Simulation summary

Crystal & Case & Method & Remark & Result \\
\hline
2×2 Si(111) (adatoms plus rest atoms), clean & etch step CH3F(g) → CH3 (on 1 Si) + F (on 1 Si) (CH3F breaking its C-F bond), surface area of 1.54 nm² per cell & transition-state theory on r2SCAN+rVV10 & not checked against measurements & common logarithm of the reaction frequency per free site in s⁻¹ at 25 °C, gas supplied at 1 Torr -3.8; common logarithm of the reaction frequency per free site in s⁻¹ at 250 °C, gas supplied at 1 Torr -1.4; common logarithm of the reaction frequency per free site in s⁻¹ at 600 °C, gas supplied at 1 Torr 0.1; log10 k (k in s⁻¹) at 25 °C, starting from the adsorbed state 1.4; log10 k (k in s⁻¹) at 250 °C, starting from the adsorbed state 5.4; log10 k (k in s⁻¹) at 600 °C, starting from the adsorbed state 7.6 \\
hydroxylated anatase TiO$_{2}$(001) with 4.7 terminal OH/nm² & reaction OH* + N2H4 → NHNH2* + H2O (surface group's replacement), A = 1.28 nm² per surface cell & transition-state theory on RPBE//r2SCAN+rVV10 & not checked against measurements; a barrierless path may exist & log10 of the number of barrier crossings per second per free site from the gas at 1 Torr, 100 °C -12.5; log10 of the number of barrier crossings per second per free site from the gas at 1 Torr, 200 °C -9.9; log10 of the number of barrier crossings per second per free site from the gas at 1 Torr, 300 °C -8.1; log10 of the number of barrier crossings per second per free site from the gas at 1 Torr, 400 °C -6.8 \\
non-crystalline SiO$_{2}$ bearing 4.1 fluorine atoms per nm² & etch step (*O)SiF3 + HCl(g) → *OH + SiClF3(g) (HCl breaking the last Si-O back bond; once the site has reacted with 2 HF), reaction site: Si, initial bonds to F: 1.56, 1.57 and 1.57 Å, to O: 1.60 Å, bond broken: 1.60 Å, cell area: 1.45 nm² & transition-state theory on HSE06-D3(BJ)//r2SCAN+rVV10 & r2SCAN+rVV10 missed its lab check on barriers; one patch of a glass that a learned potential made; one site of one small amorphous model; the surface is metastable, as it has a lower form & decadic logarithm of the barrier-crossing frequency per vacant site in s⁻¹ from the gas at 1 Torr and 25 °C -18.9; decadic logarithm of the barrier-crossing frequency per vacant site in s⁻¹ from the gas at 1 Torr and 250 °C -10.0; decadic logarithm of the barrier-crossing frequency per vacant site in s⁻¹ from the gas at 1 Torr and 600 °C -5.1; log₁₀ of the surface reaction rate constant k (s⁻¹) from the adsorbed state at 25 °C -12.0; log₁₀ of the surface reaction rate constant k (s⁻¹) from the adsorbed state at 250 °C -1.8 \\
(001) surface of monoclinic HfO$_{2}$, hydroxylated with 7.6 bridging OH per nm² & reaction O-Zr(C5H5)(NMe2)2* + H2O → O-Zr(C5H5)(NMe2)(OH)* + HNMe2 (co-reactant's ligand exchange; following O-H* + ZrCp(NMe2)3 → O-Zr(C5H5)(NMe2)2* + HNMe2; the grafted Zr is bonded to two O and one OH of the surface), in-plane supercell area of 1.06 nm² & transition-state theory on rev-vdW-DF2//r2SCAN+rVV10 & r2SCAN+rVV10 missed its lab check on barriers; a higher saddle may lie on the way; the barrier may be largely the molecule's release from another site & log10 of the number of barrier crossings per second per free site from the gas at 1 Torr and 100 °C 1.1; log10 of the number of barrier crossings per second per free site from the gas at 1 Torr and 200 °C 1.3; log10 of the number of barrier crossings per second per free site from the gas at 1 Torr and 300 °C 1.5; log10 of the number of barrier crossings per second per free site from the gas at 1 Torr and 400 °C 1.6; log10 k for the surface reaction of the adsorbed reactant (k in s⁻¹, 100 °C) 1.7; log10 k for the surface reaction of the adsorbed reactant (k in s⁻¹, 200 °C) 4.1 \\
NH$_{2}$/NH-terminated β-Si$_{3}$N$_{4}$(0001) (6.0 and 6.0 nm⁻², respectively) & reaction Ta-N-H* + Si2Cl6 → Ta-N-Si(SiCl3)Cl2* + HCl (next cycle's ligand exchange; following N-H* + TaCl5 → N-TaCl4* + HCl and then N-TaCl4* + NH3 → N-TaCl3(NH2)* + HCl and then N-TaCl3(NH2)* + NH3 → N-TaCl2(NH2)2* + HCl and then N-TaCl2(NH2)2* + NH3 → N-TaCl(NH2)3* + HCl and then N-TaCl(NH2)3* + NH3 → N-Ta(NH2)4* + HCl; the grafted Ta is bonded to one NH of the surface; SiCl3 = trichlorosilyl), in-plane supercell area of 1.50 nm² & transition-state theory on RPBE//r2SCAN+rVV10 & r2SCAN+rVV10 missed its lab check on barriers; a higher saddle may lie on the way & log10 of the number of barrier crossings per second per free site from the gas at 1 Torr and 300 °C -8.2; log10 of the number of barrier crossings per second per free site from the gas at 1 Torr and 400 °C -7.1 \\
Ge(111) with a monolayer of H (one on each outermost Ge atom) & etch step (*Ge)Ge(OH)3 + HF(g) → *GeH + GeF(OH)3(g) (HF breaking the last Ge-Ge back bond; once the site has reacted with 2 H2O), simulation cell of 1.25 nm² & transition-state theory on HSE06-D3(BJ)//r2SCAN+rVV10 with a ωB97M-V cluster correction & r2SCAN+rVV10 missed its lab check on barriers & decadic logarithm of the barrier-crossing frequency per vacant site in s⁻¹ from the gas at 1 Torr and 25 °C -24.8; decadic logarithm of the barrier-crossing frequency per vacant site in s⁻¹ from the gas at 1 Torr and 250 °C -13.1; decadic logarithm of the barrier-crossing frequency per vacant site in s⁻¹ from the gas at 1 Torr and 600 °C -6.8; log₁₀ of the surface reaction rate constant k (s⁻¹) from the adsorbed state at 25 °C -22.4; log₁₀ of the surface reaction rate constant k (s⁻¹) from the adsorbed state at 250 °C -7.5; log₁₀ of the surface reaction rate constant k (s⁻¹) from the adsorbed state at 600 °C 0.5 \\
adsorbate-free GaN(10-10) & etch step CF3I(g) → CF3 (on 1 Ga) + I (on 1 Ga), where the CF3 is held only through its F, with no bond from its C to the surface (CF3I breaking its C-I bond), simulation cell of 0.99 nm² & transition-state theory on rev-vdW-DF2//r2SCAN+rVV10 & not checked against measurements & decadic logarithm of the barrier-crossing frequency per vacant site in s⁻¹ from the gas at 1 Torr and 250 °C -3.2; decadic logarithm of the barrier-crossing frequency per vacant site in s⁻¹ from the gas at 1 Torr and 600 °C -0.7; log₁₀ of the surface reaction rate constant k (s⁻¹) from the adsorbed state at 25 °C -11.2; log₁₀ of the surface reaction rate constant k (s⁻¹) from the adsorbed state at 250 °C -0.5; log₁₀ of the surface reaction rate constant k (s⁻¹) from the adsorbed state at 600 °C 5.2 \\
H-terminated Si$_{0.5}$Ge$_{0.5}$(100)-(2×1) with one H per dimer atom & etch step H2O2(g) → H2O (near the surface, with no covalent bond to it) + O (on the site's neighbour Si and a further Ge), with the surface's Si-Ge parted (the first reaction of H2O2 near the Si-Si back bond of (*Ge)(*GeH)(*Si)SiH), near the site: one Si that starts bonded to Si at 2.36, Si at 2.36, Si at 2.39 and Ge at 2.41 Å, 1.22 nm² cell & transition-state theory on rev-vdW-DF2//r2SCAN+rVV10 & r2SCAN+rVV10 missed its lab check on barriers; another bond may react more easily; one random arrangement of the alloy & decadic logarithm of the barrier-crossing frequency per vacant site in s⁻¹ from the gas at 1 Torr and 25 °C -1.3; decadic logarithm of the barrier-crossing frequency per vacant site in s⁻¹ from the gas at 1 Torr and 250 °C 0.5; decadic logarithm of the barrier-crossing frequency per vacant site in s⁻¹ from the gas at 1 Torr and 600 °C 1.7; log₁₀ of the surface reaction rate constant k (s⁻¹) from the adsorbed state at 25 °C 4.6; log₁₀ of the surface reaction rate constant k (s⁻¹) from the adsorbed state at 250 °C 8.0; log₁₀ of the surface reaction rate constant k (s⁻¹) from the adsorbed state at 600 °C 9.9 \\
otherwise hydrogen-terminated diamond(110) & reaction C2H4(g) → C2H4* (addition to dangling bonds; one C atom bonds to each site) at two top atoms that face each other across a trough (bare C and bare C), A = 1.07 nm² per surface cell & transition-state theory on r2SCAN+rVV10 & this method missed its lab check on barriers & log10 of the number of barrier crossings per second per free site from the gas at 1 Torr, 700 °C 0.9; log10 of the number of barrier crossings per second per free site from the gas at 1 Torr, 900 °C 1.2; log10 of the number of barrier crossings per second per free site from the gas at 1 Torr, 1100 °C 1.5 \\